Calculated properties

rhombohedral ScNbNi₂Sn₂ (space group R3m) / DFT (r2SCAN) (remark: signs depend on the cell's orientation) / piezoelectric strain tensor component d15: -2.7 pC/N / piezoelectric strain tensor component d22: -2.3 pC/N / piezoelectric strain tensor component d31: -0.6 pC/N / piezoelectric strain tensor component d33: 0.5 pC/N